Formula; Symmetry; Functional; Result
CsRbTe; F-43m; DFT (r2SCAN); ΔHf -1.2 eV per atom
HfIr; F-43m; DFT (PBE); "density 11.64 g/cm³; cohesive energy 6.64 eV per atom; Fermi-level density of states 1.20 per eV per atom"
zinc iron ruthenium oxide (Zn2FeRuO6); R3, No. 146; r2SCAN+U; "density 6.18 g/cm³; E_hull (compound itself excluded from the hull) 27 meV per atom"
BaTiF6; R-3m; r2SCAN+rVV10; ΔHf -4.0 eV per atom
intermetallic CsLiPt; P63/mmc, No. 194; DFT (PBE); ΔHf -0.1 eV per atom
sodium aluminum phosphide (Na3Al5P6); P31m, No. 157; r2SCAN+rVV10; "density 2.27 g/cm³; E_hull (compound itself excluded from the hull) 16 meV per atom; cohesive energy 3.78 eV per atom"
calcium carbide (Ca2C3); C2/m, No. 12; DD-RSH-CAM; computed energy by which the lowest direct gap exceeds the band gap with the DD-RSH-CAM functional 0.23 eV
CsAsF6; R-3m, No. 166; r2SCAN+rVV10; "density 4.00 g/cm³; E_hull (compound itself excluded from the hull) 7 meV per atom; cohesive energy 3.85 eV per atom"